Computed values

We ran r²SCAN on recoil-free γ-ray resonance absorption by ruthenium-99 in tetragonal LaRuIrSi2 (I-4m2) and found that its Ru Mössbauer shift δ (w.r.t. Ru metal) is -0.35 mm/s, its eQV_zz(Ru) is 0.02 mm/s, its electric field gradient Vzz at Ru is 0.32 ×10²¹ V/m² and its quadrupole asymmetry parameter for ruthenium is 0.00. We ran r²SCAN on recoil-free γ-ray resonance absorption by ruthenium-99 in rhombohedral Ba2RuPdGa6 (R-3m) and found that its Ru Mössbauer shift δ (w.r.t. Ru metal) is -0.35 mm/s, its eQV_zz(Ru) is 0.00 mm/s, its electric field gradient Vzz at Ru is -0.034 ×10²¹ V/m² and its quadrupole asymmetry parameter for ruthenium is 0.00. We ran r²SCAN on recoil-free γ-ray resonance absorption by ruthenium-99 in orthorhombic Ce3Ru2Au2Si4 (Immm) and found that its Ru Mössbauer shift δ (w.r.t. Ru metal) is -0.25 mm/s, its eQV_zz(Ru) is 0.55 mm/s, its electric field gradient Vzz at Ru is 7.16 ×10²¹ V/m² and its quadrupole asymmetry parameter for ruthenium is 0.11. When recoil-free γ-ray resonance absorption by ruthenium-99 in hexagonal Sc3Ru2In3 (P-62m) is calculated with r²SCAN, the Ru Mössbauer shift δ (w.r.t. Ru metal) is -0.19 mm/s, the eQV_zz(Ru) is 0.49 mm/s, the electric field gradient Vzz at Ru is 6.35 ×10²¹ V/m² and the quadrupole asymmetry parameter for ruthenium is 0.00. We ran r²SCAN on the 99Ru Mössbauer spectrum of Y3Ru2Pt (P4/mmm) and found that its Ru Mössbauer shift δ (w.r.t. Ru metal) is -0.20 mm/s, its eQV_zz(Ru) is 0.07 mm/s, its electric field gradient Vzz at Ru is 0.95 ×10²¹ V/m² and its quadrupole asymmetry parameter for ruthenium is 0.00. When recoil-free γ-ray resonance absorption by ruthenium-99 in monoclinic TlRuF5 (C2/c) is calculated with r²SCAN, the Ru Mössbauer shift δ (w.r.t. Ru metal) is -0.39 mm/s, the eQV_zz(Ru) is -1.40 mm/s, the electric field gradient Vzz at Ru is -18.1 ×10²¹ V/m² and the quadrupole asymmetry parameter for ruthenium is 0.67. When recoil-free γ-ray resonance absorption by ruthenium-99 in tetragonal Er2Mg3Ru (P4/mmm) is calculated with r²SCAN, the Ru Mössbauer shift δ (w.r.t. Ru metal) is -0.04 mm/s, the eQV_zz(Ru) is 0.51 mm/s, the electric field gradient Vzz at Ru is 6.56 ×10²¹ V/m² and the quadrupole asymmetry parameter for ruthenium is 0.00. When recoil-free γ-ray resonance absorption by ruthenium-99 in monoclinic Ru2Al9 (P21/c) is calculated with r²SCAN, the Ru Mössbauer shift δ (w.r.t. Ru metal) is -0.19 mm/s, the eQV_zz(Ru) is -0.16 mm/s, the electric field gradient Vzz at Ru is -2.13 ×10²¹ V/m² and the quadrupole asymmetry parameter for ruthenium is 0.42. When recoil-free γ-ray resonance absorption by ruthenium-99 in orthorhombic ZrTaRu (Cmcm) is calculated with r²SCAN, the Ru Mössbauer shift δ (w.r.t. Ru metal) is -0.02 mm/s, the eQV_zz(Ru) is -0.15 mm/s, the electric field gradient Vzz at Ru is -1.94 ×10²¹ V/m² and the quadrupole asymmetry parameter for ruthenium is 0.82. We ran r²SCAN on recoil-free γ-ray resonance absorption by ruthenium-99 in tetragonal RuIrO4 (I41md) and found that its Ru Mössbauer shift δ (w.r.t. Ru metal) is -0.27 mm/s, its eQV_zz(Ru) is 0.92 mm/s, its electric field gradient Vzz at Ru is 11.9 ×10²¹ V/m² and its quadrupole asymmetry parameter for ruthenium is 0.54. When the 99Ru Mössbauer spectrum of Nb2RuAu (I4/mmm) is calculated with r²SCAN, the Ru Mössbauer shift δ (w.r.t. Ru metal) is -0.13 mm/s, the eQV_zz(Ru) is -0.12 mm/s, the electric field gradient Vzz at Ru is -1.59 ×10²¹ V/m² and the quadrupole asymmetry parameter for ruthenium is 0.00. When recoil-free γ-ray resonance absorption by ruthenium-99 in tetragonal La2RuIr3Sb4 (P-4m2) is calculated with r²SCAN, the Ru Mössbauer shift δ (w.r.t. Ru metal) is -0.69 mm/s, the eQV_zz(Ru) is -0.63 mm/s, the electric field gradient Vzz at Ru is -8.12 ×10²¹ V/m² and the quadrupole asymmetry parameter for ruthenium is 0.00. We ran r²SCAN on recoil-free γ-ray resonance absorption by ruthenium-99 in monoclinic CrCoRu (P21/m) and found that its Ru Mössbauer shift δ (w.r.t. Ru metal) is 0.07 mm/s, its eQV_zz(Ru) is 0.16 mm/s, its electric field gradient Vzz at Ru is 2.08 ×10²¹ V/m² and its quadrupole asymmetry parameter for ruthenium is 0.50. When recoil-free γ-ray resonance absorption by ruthenium-99 in orthorhombic NbRuPd (Cmcm) is calculated with r²SCAN, the Ru Mössbauer shift δ (w.r.t. Ru metal) is -0.04 mm/s, the eQV_zz(Ru) is -0.43 mm/s, the electric field gradient Vzz at Ru is -5.55 ×10²¹ V/m² and the quadrupole asymmetry parameter for ruthenium is 0.53. We ran r²SCAN on the 99Ru Mössbauer spectrum of Zr3RuS6 (R-3) and found that its Ru Mössbauer shift δ (w.r.t. Ru metal) is -0.73 mm/s, its eQV_zz(Ru) is 0.16 mm/s, its electric field gradient Vzz at Ru is 2.04 ×10²¹ V/m² and its quadrupole asymmetry parameter for ruthenium is 0.00. When recoil-free γ-ray resonance absorption by ruthenium-99 in tetragonal Ca2NiRuGe2 (P-4m2) is calculated with r²SCAN, the Ru Mössbauer shift δ (w.r.t. Ru metal) is -0.36 mm/s, the eQV_zz(Ru) is -0.16 mm/s, the electric field gradient Vzz at Ru is -2.08 ×10²¹ V/m² and the quadrupole asymmetry parameter for ruthenium is 0.00. We ran r²SCAN on recoil-free γ-ray resonance absorption by ruthenium-99 in cubic ZrRuPtZn (F-43m) and found that its Ru Mössbauer shift δ (w.r.t. Ru metal) is -0.52 mm/s and its eQV_zz(Ru) is 0.00 mm/s. When the 99Ru Mössbauer spectrum of La4RuCd (F-43m) is calculated with r²SCAN, the Ru Mössbauer shift δ (w.r.t. Ru metal) is 0.18 mm/s, the eQV_zz(Ru) is 0.50 mm/s, the electric field gradient Vzz at Ru is 6.48 ×10²¹ V/m² and the quadrupole asymmetry parameter for ruthenium is 0.00. When recoil-free γ-ray resonance absorption by ruthenium-99 in tetragonal V2RuRh9 (P4/mmm) is calculated with r²SCAN, the Ru Mössbauer shift δ (w.r.t. Ru metal) is -0.10 mm/s, the eQV_zz(Ru) is -0.08 mm/s, the electric field gradient Vzz at Ru is -0.98 ×10²¹ V/m² and the quadrupole asymmetry parameter for ruthenium is 0.00. We ran r²SCAN on the 99Ru Mössbauer spectrum of Y2Ru2In3 (C2/m) and found that its Ru Mössbauer shift δ (w.r.t. Ru metal) is -0.36 mm/s, its eQV_zz(Ru) is -0.63 mm/s, its electric field gradient Vzz at Ru is -8.07 ×10²¹ V/m² and its quadrupole asymmetry parameter for ruthenium is 0.86. When recoil-free γ-ray resonance absorption by ruthenium-99 in orthorhombic LaMgRu (Cmce) is calculated with r²SCAN, the Ru Mössbauer shift δ (w.r.t. Ru metal) is -0.37 mm/s, the eQV_zz(Ru) is 1.18 mm/s, the electric field gradient Vzz at Ru is 15.2 ×10²¹ V/m² and the quadrupole asymmetry parameter for ruthenium is 0.34. We ran r²SCAN on recoil-free γ-ray resonance absorption by ruthenium-99 in monoclinic RbTl2RuF8 (P2/m) and found that its Ru Mössbauer shift δ (w.r.t. Ru metal) is 0.03 mm/s, its eQV_zz(Ru) is -0.32 mm/s, its electric field gradient Vzz at Ru is -4.19 ×10²¹ V/m² and its quadrupole asymmetry parameter for ruthenium is 0.69. When recoil-free γ-ray resonance absorption by ruthenium-99 in tetragonal Sc2MgRuC (P4/mmm) is calculated with r²SCAN, the Ru Mössbauer shift δ (w.r.t. Ru metal) is -0.03 mm/s, the eQV_zz(Ru) is -1.49 mm/s, the electric field gradient Vzz at Ru is -19.2 ×10²¹ V/m² and the quadrupole asymmetry parameter for ruthenium is 0.00. When recoil-free γ-ray resonance absorption by ruthenium-99 in orthorhombic Tm2RuB6 (Pbam) is calculated with r²SCAN, the Ru Mössbauer shift δ (w.r.t. Ru metal) is -0.21 mm/s, the eQV_zz(Ru) is -0.24 mm/s, the electric field gradient Vzz at Ru is -3.13 ×10²¹ V/m² and the quadrupole asymmetry parameter for ruthenium is 0.09.